DFT results

With WC, we obtain for YRu2GeSi in No. 107 ((001) in-plane biaxial strain of +3%) a calculated energy band gap of 0.00 eV.